First-principles data

polar Pca2₁ phase of HfO<sub>2</sub> with 6.25 cat.% Mg and 12.5 cat.% Nb, zero stress, one Hf<sub>26</sub>Nb<sub>4</sub>Mg<sub>2</sub>O<sub>64</sub> special quasirandom structure (SQS) by r2SCAN+rVV10 -> mean net Bader charge of Nb 2.88 e, mean net Bader charge of Hf 2.73 e, mean net Bader charge of Mg 1.77 e, mean net Bader charge of O -1.34 e